Computed values

| crystal | symmetry | functional | density of states at the Fermi level [per eV per atom] |
|---|---|---|---|
| La3Mg3IrIn2 | P-62m | DFT-r2SCAN | 1.03 |
| Ag5Cr2Cl12 | C2/m | r2SCAN+U | 0.083 |
| La2Mg4PdPt | Amm2 | DFT-r2SCAN | 0.52 |
| Sc4NiRu2 | R-3m | DFT-r2SCAN | 0.42 |